Computed values

ordered LiZr$_{0.5}$Ti$_{0.5}$PtGa [R3m] by DFT (r2SCAN) -> heat of formation -0.89 eV/atom
WB2S4 [P-3m1], temperature: 300 by Boltzmann equation in r²SCAN+rVV10 -> r2SCAN BTE lattice thermal conductivity at 300 K, averaged over x, y and z 131.21 W/(m K), mean relative phonon linewidth at 300 K (dispersion-corrected r2SCAN) 0.2 %, fraction of the phonon thermal conductivity carried by interband tunneling at 300 K (r2SCAN BTE) 0.00 %
As$_{2}$TeS$_{2}$ [C2] by r²SCAN+rVV10 -> heat of formation -0.11 eV/atom
AuLaO$_{2}$ [P2/c] by DFT (r2SCAN) -> theoretical minimum direct band gap 1.44 eV
NiMn4O5 [R-3m] by r²SCAN+U -> theoretical band gap 2.20 eV
Nb2ON2F [Cmmm] by DFT (r2SCAN) -> absolute reflectance anisotropy between polarizations at 633 nm 10 points, mean imaginary relative permittivity ε″ due to interband transitions in the 800–2500 nm range 5.7, spectrally averaged (700–1350 nm) volume-normalised absorption of a small nanosphere in water 22.9 μm² per μm³, spectrally averaged (400–700 nm) volume-normalised absorption of a small nanosphere in water 9.9 μm² per μm³
Au$_{3}$Nd$_{3}$As$_{4}$ [I-43d] by DFT (r2SCAN) -> heat of formation -0.99 eV/atom
MoBeN$_{2}$ [P6$_{3}$mc] by r²SCAN+rVV10 -> shear modulus of elasticity 187 GPa, elastic modulus 464 GPa
β-WB [Cmcm] by DFT (r2SCAN) -> E$_{hull}$ (compound itself excluded from the hull) 15 meV per atom, DOS at the Fermi level 0.38 per eV per atom
ordered Hf$_{0.5}$Ti$_{0.5}$Pt$_{2}$Zn [P4/mmm] by DFT (r2SCAN) -> calculated density 15.46 g/cm³, E$_{hull}$ (compound itself excluded from the hull) 12 meV per atom, cohesive energy (E$_{coh}$) 5.53 eV/atom, DOS at the Fermi level 0.13 per eV per atom
pseudobrookite-type magnesium dititanate by hybrid DFT (HSE06) -> theoretical minimum direct band gap 4.54 eV [observed: band gap = 3.4 eV (pseudobrookite)]
Ta6WMo5N8 [Pmm2] by DFT (r2SCAN) -> heat of formation -0.85 eV/atom
Sc$_{2}$Ba$_{3}$Si$_{3}$Te$_{12}$ [Ia-3d] by r²SCAN+rVV10 -> heat of formation -0.97 eV/atom
Be$_{3}$MgGeN$_{4}$ [P3m1] by DFT (r2SCAN) (remark: without LO-TO splitting) -> ω$_{max}$(Γ) 948 cm^-1
C4H4BBr [P21212] by G0W0 with the Bethe-Salpeter equation (from r²SCAN) -> theoretical optical gap E$_{opt}$ from G_0W_0 plus the Bethe-Salpeter equation 2.07 eV, lowest direct exciton energy (G0W0+BSE) 2.12 eV, theoretical binding energy of the exciton associated with the optical gap 2.16 eV
Ni$_{6}$Mg$_{4}$Ge$_{2}$AsO$_{16}$(0001) surface [R3m] by DFT (r2SCAN) -> surface formation energy 1.39 J/m²
SrNi6Al6TiO18 [R-3] by r²SCAN+U -> volume per atom 9.5 Å³ per atom
ZrHf$_{2}$N$_{4}$ [Fd-3m] by r²SCANh -> theoretical minimum direct band gap 1.98 eV, calculated density 9.00 g/cm³, E$_{hull}$ (compound itself excluded from the hull) 16 meV per atom
layered lithium chromium oxide [R-3m] by r²SCAN+U -> calculated density 4.33 g/cm³, E$_{hull}$ (compound itself excluded from the hull) -139 meV per atom
Sc$_{6}$N$_{5}$(131) surface [C2/m] by DFT (r2SCAN) -> E$_{vac}$ − E$_{F}$ 2.50 eV
Al$_{4}$Ga$_{3}$AgTl$_{2}$S$_{12}$ [P2$_{1}$] by DFT (r2SCAN) -> magnetic moment per atom 0.00 μB/atom
RhRuTi$_{2}$(110) surface [Fm-3m] by DFT (PBEsol) -> E$_{vac}$ − E$_{F}$ 4.50 eV
copper tantalum telluride [P-43m], temperature: 300 by r²SCAN+rVV10 -> lattice contribution to the c-axis thermal conductivity at 300 K from Boltzmann transport theory at the r2SCAN level 5.06 W/(m K)
WV$_{3}$(100) surface [Fm-3m] by DFT (r2SCAN) -> surface formation energy 2.91 J/m²
Be$_{2}$Zr$_{5}$ScB$_{10}$ [P2/m] by DFT (r2SCAN) -> magnetic moment per atom 0.00 μB/atom
Ti$_{3}$O$_{3}$N$_{2}$ [Cmcm] by hybrid DFT (HSE06) -> theoretical minimum direct band gap 2.90 eV, calculated density 4.03 g/cm³, E$_{hull}$ (compound itself excluded from the hull) 13 meV per atom
Cu$_{2}$CoLi [P-6m2] by DFT (r2SCAN) (remark: the magnetic order is undecided) -> magnetic moment per atom 0.00 μB/atom
InPbTeI [R3m], temperature: 300 by r²SCAN+rVV10 -> lattice contribution to the c-axis thermal conductivity at 300 K from Boltzmann transport theory at the r2SCAN level 0.83 W/(m K)
Zn$_{4}$PtNi$_{3}$ [I4/mmm] by DFT (r2SCAN) -> r2SCAN square-wire resistivity ρ (w = 8 nm, T = 300 K) 11.0 micro-ohm cm
SnSr$_{2}$ [Pnma], temperature: 600, bands: hse06, carriers: electrons, doping: 19 by AMSET without the carriers' screening of phonons (r²SCAN's bands fitted to HSE06's, with spin-orbit coupling) -> electron mobility at 600 K (AMSET) 68 cm² V⁻¹ s⁻¹, μ$_{e}$ (AMSET, 600 K, second-best axis) 34 cm² V⁻¹ s⁻¹, relative contribution of polar optical phonons to electron scattering in the pure crystal at 600 K 97 %, polar optical phonon scattering rate of electrons in the pure crystal at 600 K 88.0 per ps, μ$_{e}$ (n = 10¹⁹ cm⁻³, 600 K, AMSET) 60 cm² V⁻¹ s⁻¹, σ (AMSET, n$_{e}$ = 10¹⁹ cm⁻³, T = 600 K) 97 S/cm
GaRbCs$_{2}$OS$_{2}$(011) surface [P2$_{1}$/c] by DFT (r2SCAN) -> surface formation energy 0.23 J/m²
ReMoB$_{4}$ [P-6m2] by DFT (r2SCAN) -> magnetic moment per atom 0.00 μB/atom